Calculated properties

Q: What does r2SCAN with spin–orbit coupling give for CsSe2SnTl (space group C2/m)?
A: The magnitude of the valence-band spin splitting is 0.00 meV, the spin-splitting parameter α of the valence band is 0.00 eV Å, the spin splitting of the conduction band is 0.00 meV and the spin-splitting strength α in the conduction band is 0.00 eV Å.